crystal; system; theory; remark; result
cubic diamond (C); Al(C)-Be(C) complex, charge 0, spin 1/2, about Cs symmetry, nucleus: C with 3 C at 1.50 to 1.53 Å and 1 Al at 1.87 Å, 2.78 Å from the atom with the most spin, mean of 2 alike; PBEsol on HSE06 geometries; -; "isotropic ¹³C hyperfine coupling constant 13.7 MHz; anisotropic ¹³C HFC A_aniso (A∥ = A_iso + 2A_aniso) 8.19 MHz; Voronoi spin population of the atom 0.069 electrons"
4H-SiC; S(C)-V(C) complex, 4H polytype, charge +1, spin 1/2, on the hexagonal site of C and the quasi-cubic site of C, about Cs symmetry, nucleus: C with 4 Si at 1.87 to 1.90 Å, 1.88 Å from the atom with the most spin, mean of 2 alike; r2SCAN on HSE06 geometries; in a test radical the isotropic part was over 25% off the all-electron value; "isotropic ¹³C hyperfine coupling constant 31.3 MHz; anisotropic ¹³C HFC A_aniso (A∥ = A_iso + 2A_aniso) 7.67 MHz"
sapphire (Al2O3); C(O)-Zr(Al) complex, charge 0, spin 1/2, about C1 symmetry, nucleus: C with 3 Al at 1.92 to 2.01 Å and 1 Zr at 2.04 Å, part of the defect and with the most spin; DD-PBE0 on HSE06 geometries; -; "isotropic ¹³C hyperfine coupling constant 54.1 MHz; anisotropic ¹³C HFC A_aniso (A∥ = A_iso + 2A_aniso) 65.2 MHz; Voronoi spin population of the atom 0.743 electrons"